Simulation summary

## Mo-Ir-Ni compound Mo₃Ir₂Ni [P6̄m2]
DFT (r2SCAN) results
heat of formation: 0.0 eV atom⁻¹